First-principles data

PBEsol on r2SCAN+rVV10 geometries predicts that a free-standing (001) slab of polar orthorhombic (Pca21) Hf$_{0.5}$Zr$_{0.5}$O$_2$ with 6 cation layers (polar axis c, Hf and Zr in alternate planes, 1×2 cell, with 2 × (OH⁻ added on the positive face and H⁺ added on the negative face), doped with 1 Sr for Hf and 1 O vacancy per 53 Å² cell, dopants in the outermost cation layer at the polarization's negative face) (remark: the same calculation in r2SCAN+rVV10 missed its lab check; the doped film is only metastable with the dopants in the middle) has a segregation energy from the film's middle (negative if favorable) of -1.429 eV per Sr.

ωB97M-V//r2SCAN+rVV10 predicts that the reaction Li* + F* + CH3OH(g) → Li vacancy + Li(OCH3)(g) + HF(g) at a top Li atom (originally bonded to 5 F) on (100) LiF surface (1.18 nm² slab cell) (remark: r2SCAN+rVV10 missed its lab check on which materials etch) has an overall reaction energy per atom removed of 4.80 eV.